Simulation summary

## K2TaNbO6 (R3m), 1 + 1 superlattice
SCAN results
mean electron mass: 0.64 electron masses

## BiSbTe$_{2}$Se$_{2}$ (Cm), 1 + 1 superlattice
DFT (PBEsol) results
remark: doubtful
mean electron mass: 0.20 electron masses

## ordered Zn$_{0.5}$Cd$_{0.5}$S$_{0.25}$Se$_{0.25}$Te$_{0.5}$ (P$\bar{4}$), 2 + 2 superlattice
DFT (PBEsol) results
mean electron mass: 0.08 electron masses

## AlLaTeSe (Pm), 1 + 1 superlattice
DFT (PBEsol) results
mean electron mass: 0.37 electron masses

## ordered Si$_{0.5}$Ge$_{0.5}$O$_{2}$ (I$\bar{4}$), 3 + 3 superlattice
LAK results
mean electron mass: 0.59 electron masses

## Hf-Fe-Ir-Al compound HfFeIrAl (F$\bar{4}$3m)
r2SCAN meta-GGA results
remark: doubtful
mean electron mass: 0.41 electron masses

## MgCaSbH (P$\bar{6}$m2)
TM results
remark: doubtful
mean electron mass: 0.38 electron masses

## lead zirconium oxide (Amm2)
r2SCAN meta-GGA results
mean electron mass: 0.36 electron masses